formula  space group  system  method  remark  result
TaPd6Zn  P4/mmm  -  PET-OMat-S (machine-learned potential)  -  C44 94.75 GPa; Poisson's ratio from the Hill-averaged bulk and shear moduli 0.315; polycrystalline longitudinal sound velocity 4.712 km/s; polycrystalline transverse sound velocity 2.448 km/s; θ_D from elastic constants 328.7 K
GaMgCr4  P4/nmm  lattice fixed to that of Cr4AlGa  PET-OMat-S (machine-learned potential)  -  C44 61.05 GPa; Poisson's ratio from the Hill-averaged bulk and shear moduli 0.311; polycrystalline longitudinal sound velocity 6.435 km/s; polycrystalline transverse sound velocity 3.370 km/s; θ_D from elastic constants 481.5 K
MgY2Pd3  P4/mmm  -  PET-OMat-S (machine-learned potential)  -  C44 32.72 GPa; Poisson's ratio from the Hill-averaged bulk and shear moduli 0.336; polycrystalline longitudinal sound velocity 4.222 km/s; polycrystalline transverse sound velocity 2.099 km/s; θ_D from elastic constants 258.4 K
HgGe3C2  P3m1  -  PET-MAD-S 1.6 (machine-learned potential)  -  C44 48.84 GPa; Poisson's ratio from the Hill-averaged bulk and shear moduli 0.318; polycrystalline longitudinal sound velocity 4.633 km/s; polycrystalline transverse sound velocity 2.392 km/s; θ_D from elastic constants 311.0 K
Hg3Mg3Se5Te  P3m1  lattice fixed to that of Cd3Hg3Se5Te  DFT (PBEsol)  -  C44 12.59 GPa; Poisson's ratio from the Hill-averaged bulk and shear moduli 0.339; polycrystalline longitudinal sound velocity 3.251 km/s; polycrystalline transverse sound velocity 1.603 km/s; θ_D from elastic constants 173.3 K
B2AsBi  R3m  -  DFT (PBEsol)  -  C44 73.73 GPa; Poisson's ratio from the Hill-averaged bulk and shear moduli 0.185; polycrystalline longitudinal sound velocity 5.316 km/s; polycrystalline transverse sound velocity 3.304 km/s; θ_D from elastic constants 423.2 K
CoMn3  P4/nmm  -  PET-OMat-S (machine-learned potential)  -  C44 162.6 GPa; Poisson's ratio from the Hill-averaged bulk and shear moduli 0.186; polycrystalline longitudinal sound velocity 5.489 km/s; polycrystalline transverse sound velocity 3.409 km/s; θ_D from elastic constants 508.1 K
MoV2TaO6  R3  -  PET-OMat-S (machine-learned potential)  doubtful: it relaxed to a cell whose proportions differ from the given one's by over 8%  C44 81.67 GPa; Poisson's ratio from the Hill-averaged bulk and shear moduli 0.303; polycrystalline longitudinal sound velocity 6.009 km/s; polycrystalline transverse sound velocity 3.196 km/s; θ_D from elastic constants 464.0 K
Ru4Co3  I4/mmm  -  PET-OMat-S (machine-learned potential)  -  C44 193.3 GPa; Poisson's ratio from the Hill-averaged bulk and shear moduli 0.240; polycrystalline longitudinal sound velocity 6.065 km/s; polycrystalline transverse sound velocity 3.547 km/s; θ_D from elastic constants 503.9 K
Ga2Al2NP3  P3m1  -  SevenNet-0 (machine-learned potential)  -  C44 35.27 GPa; Poisson's ratio from the Hill-averaged bulk and shear moduli 0.352; empirically estimated Vickers hardness 4.473 GPa; polycrystalline longitudinal sound velocity 6.162 km/s; polycrystalline transverse sound velocity 2.942 km/s; θ_D from elastic constants 374.4 K
SrMg2Au2In2  R-3m  -  PET-MAD-S 1.6 (machine-learned potential)  -  C44 17.06 GPa; Poisson's ratio from the Hill-averaged bulk and shear moduli 0.332; polycrystalline longitudinal sound velocity 3.120 km/s; polycrystalline transverse sound velocity 1.563 km/s; θ_D from elastic constants 181.0 K
Pt7Co2  P-31m  -  SevenNet-0 (machine-learned potential)  -  C44 38.24 GPa; Poisson's ratio from the Hill-averaged bulk and shear moduli 0.387; polycrystalline longitudinal sound velocity 3.709 km/s; polycrystalline transverse sound velocity 1.591 km/s; θ_D from elastic constants 218.0 K
Ni2TiSc  P4/mmm  -  PET-OMat-S (machine-learned potential)  -  C44 41.36 GPa; Poisson's ratio from the Hill-averaged bulk and shear moduli 0.346; polycrystalline longitudinal sound velocity 5.501 km/s; polycrystalline transverse sound velocity 2.671 km/s; θ_D from elastic constants 363.9 K
Pt7Ti  I4/mmm  -  PET-OMat-S (machine-learned potential)  -  C44 92.87 GPa; Poisson's ratio from the Hill-averaged bulk and shear moduli 0.363; polycrystalline longitudinal sound velocity 4.149 km/s; polycrystalline transverse sound velocity 1.926 km/s; θ_D from elastic constants 259.1 K
cadmium orthogermanate (Cd2GeO4)  I-42d  -  MACE-MPA-0 (machine-learned potential)  -  C44 31.40 GPa; Poisson's ratio from the Hill-averaged bulk and shear moduli 0.419; polycrystalline longitudinal sound velocity 4.056 km/s; polycrystalline transverse sound velocity 1.512 km/s; θ_D from elastic constants 206.9 K
ZrCoO3  R-3  -  MACE-MPA-0 (machine-learned potential)  -  C44 56.58 GPa; Poisson's ratio from the Hill-averaged bulk and shear moduli 0.337; polycrystalline longitudinal sound velocity 6.558 km/s; polycrystalline transverse sound velocity 3.254 km/s; θ_D from elastic constants 473.8 K